GGA-PBEsol run on TiGaB (No. 187) finished: calculated bandgap = 0.00 eV
M11 run on MoN2 (No. 187) finished: calculated bandgap = 5.20 eV
HISS run on Hf2MoPt (No. 123) finished: calculated bandgap = 0.00 eV
GGA-PBEsol run on BaZn2InSn (No. 119), in the unit cell of BaAu2InSn finished: calculated bandgap = 0.00 eV
HSE run on CsK2BiF6 (No. 146), in the unit cell of CsRb2BiF6 finished: calculated bandgap = 6.17 eV
HLE17 run on hexagonal VB2, applied [0001]–[1-100] shear of +3% finished: calculated bandgap = 0.00 eV; vs lab value: unstrained VB2 (P6/mmm): band gap = 0 eV (a metal, no gap)
r²SCAN run on Ba3Sr2CaSi2Cl4 (No. 5) finished: calculated bandgap = 0.28 eV
MS2 run on CuO (F-43m) finished: calculated bandgap = 0.00 eV
HSE run on L12 HfIr3, applied [001]–[110] shear of +1.5% finished: calculated bandgap = 0.00 eV
r²SCAN run on Zr3CuAl3Si2 (No. 189) finished: calculated bandgap = 0.00 eV
r²SCAN run on RbCs2Bi (No. 225) finished: calculated bandgap = 0.44 eV
r²SCAN run on Ga7P2N2Sb3 (R3m) finished: calculated bandgap = 0.00 eV
evGW@r2SCAN run on MgZnO2 (No. 141), (001)-plane biaxial strain: -2.25% finished: calculated bandgap = 4.98 eV; vs lab value: Mg0.5Zn0.5O (alloy): band gap = 4.5 eV (film)
r²SCAN run on FeNi2Cu (No. 123), in the unit cell of FePd2Cu finished: calculated bandgap = 0.00 eV
HSE03 run on L12 Fe3Ga (No. 221) finished: calculated bandgap = 0.00 eV
HSE run on RbNa2SbO4 (No. 121), +3% equibiaxial strain in (001), other strain components zero finished: calculated bandgap = 4.33 eV
r2SCAN+D3(BJ)-ATM run on Sr2ZnO2Br2 (No. 12) finished: calculated bandgap = 4.32 eV
HSE run on Pb3SSe2 (I4/mmm) finished: calculated bandgap = 0.76 eV
HSE run on BaGa6 (No. 123) finished: calculated bandgap = 0.00 eV
LDA run on TiCoSi (No. 189), uniaxial strain ∥ [11-20]: -1.2% finished: calculated bandgap = 0.00 eV
PBE0 run on Cu2CdSiO4 (C2/m) finished: calculated bandgap = 2.81 eV
HSE03 run on IrPd7 (No. 225) finished: calculated bandgap = 0.00 eV
HSEsol+SOC run on W2RhC (No. 194) finished: calculated bandgap = 0.00 eV
PBE0-1/3 run on BaSr2Ti3O9 (No. 123), in the unit cell of BaSr2Hf3O9 finished: calculated bandgap = 4.32 eV